PtCu3 (space group I4/mmm), (100) surface, 7.4 Å film by rev-vdW-DF2 → DOS near EF (about ±0.2 eV) 0.362 states/eV per atom
Ba3HfTiMnO9 (space group P3m1) by PET-OMat-S (machine-learned potential) → polycrystalline shear modulus in the Voigt-Reuss-Hill approximation 100.1 GPa, Young's modulus (Voigt–Reuss–Hill average) 246.0 GPa, highest Γ-point phonon frequency of the simulation cell 732.1 1/cm, Voigt-Reuss-Hill Poisson ratio ν_VRH 0.229, aggregate compressional wave velocity VP 6.413 km/s, aggregate shear-wave velocity VS 3.803 km/s
Zn3V2O8 (space group Cmce) by hybrid DFT (HSE06) → ΔHf -2.0 eV atom⁻¹
monoclinic OsSbTe (space group P2₁/c), (1 0 0) face, t_film = 12.1 Å by DFT (r2SCAN) → VBM depth below vacuum 4.9 eV
monoclinic Nb₂Mo₂S₃Se₅ (space group Cm), ultrathin sheet, 2 layers thick by r²SCAN+rVV10 (remark: doubtful) → E_vac − E_CBM 5.8 eV
tetragonal CaIrAl₃Ga₃ (space group P4mm) by DFT (PBEsol) → average volume per atom 19 Å3/atom
monoclinic Nb₂CrW₂ (space group C2/m) by MACE-MPA-0 (machine-learned potential) → average volume per atom 16 Å3/atom
monoclinic BaBiBO₄ (space group C2/m) by hybrid DFT (HSE06) → calculated Eg^dir 4.713 eV
Ca2IrO4 (space group Cmmm), neutral O vacancy (5-fold site), 28-atom cell, from the pure elements by DFT (PBEsol) → ΔEf 4.5 eV
cubic V (space group Im3̄m), point defect Lu_V, substituted fraction x = 1/32 by AM05 → DOS near EF (about ±0.4 eV) 1.593 states/eV per atom
L12 Fe3Al (space group Pm-3m) by hybrid DFT (HSE06) → calculated bandgap energy 0.0 eV [observed: Fe3Al (Fm-3m): band gap 0 eV (metallic, no gap)]
orthorhombic SiGe (space group Pmma) by DFT (r2SCAN) → average volume per atom 21 Å3/atom
tetragonal FePd₃ (space group I4/mmm) by PET-OMat-S (machine-learned potential) → frequency of the lowest Γ-point optical mode (negative values denote imaginary frequencies) 128.1 1/cm
orthorhombic Fe₆Ni₈AlGa (space group Cmmm) by DFT (PBEsol) → K0 200 GPa
tetragonal Nb₃Ru₄Al (space group P4/mmm), (1 1 0) face, t_film = 4.3 Å by PET-MAD-S 1.6 (machine-learned potential) → E_surf 2.2 J m⁻²
trigonal Mg₂Al₂S₃Te₂ (space group P3̄m1), ultrathin sheet, 1-layer by sX-LDA → VBM depth below vacuum 5.9 eV
Nb₂CuC MAX phase by DFT (PBEsol) → K0 192 GPa
Ta4Mo, (001) film, about 8 Å thick ({100} on the underlying cubic axes) by hybrid DFT (HSE06) → calculated bandgap energy 0.0 eV
trigonal Sc₂Se (space group P3̄m1), point defect P_Se, substituted fraction x = 1/9 by DFT (PBEsol) → energy of substitution 0.4 eV
tetragonal Fe₇Ni (space group P4/mmm), point defect Ru_Fe (site 2 of 3), substituted fraction x = 1/28 by DFT (r2SCAN) → DOS near EF (about ±0.4 eV) 0.883 states/eV per atom, spin polarisation in the vicinity of the Fermi level -54.44 %, total spin moment ms of the cell 73.65 μ_B, highest spin moment of any atom 2.655 μ_B
CaAuZn2Ga (space group Fmm2) by DFT (r2SCAN) → K0 73 GPa
orthorhombic GaAl₄PAs₄ (space group Imm2), (1 0 0) face, t_film = 4.0 Å by HLE17 → VBM depth below vacuum 7.0 eV
tetragonal Cs₂RuO₂Cl₄ (space group I4/mmm), (1 0 0) face, t_film = 3.6 Å by hybrid DFT (HSE06) → calculated bandgap energy 3.3 eV
monoclinic LiBi₃O₄At₂ (space group C2), point defect Cl_O, substituted fraction x = 1/12 by DFT (r2SCAN) (remark: doubtful) → energy of substitution 2.5 eV
Ca₂Sn₂AsP, (110) thin film, ~12 Å thick, outermost Ca replaced by Y by HISS+SOC → calculated bandgap energy 0.0 eV
cubic MgZn₃Se₄ (space group P4̄3m), point defect Sb_Se, substituted fraction x = 1/16 by r²SCAN+D3(BJ)-ATM → energy of substitution 3.1 eV
PuOs2Si2 (space group I4/mmm) by DFT-LDA → net magnetic moment μ 1.0 μB per atom
monoclinic Pt₄S₃Se₅ (space group Cm), ultrathin sheet, 2 layers thick by HSE06+D3 (remark: doubtful) → VBM depth below vacuum 5.3 eV
tetragonal WPd₆In (space group P4/mmm), neutral point defect v_W, 32-atom cell, chemical potentials of the pure elements by DFT (r2SCAN) → ΔEf -0.5 eV
monoclinic Ca₄MnHgO₆ (space group C2/m) by hybrid DFT (HSE06) (remark: doubtful: the cell and its end members may not have kept one structure) → energy relative to the composition-weighted average of Ca₂HgO₃ and Ca₂MnO₃ in their Immm forms -5.216 meV per atom
rhombohedral PtAgCu₂ (space group R3̄m) by PET-OMat-S (machine-learned potential) → average volume per atom 14 Å3/atom
trigonal Ru₄Rh (space group P3̄m1) by MACE-MPA-0 (machine-learned potential) → ΔHf 0.0 eV atom⁻¹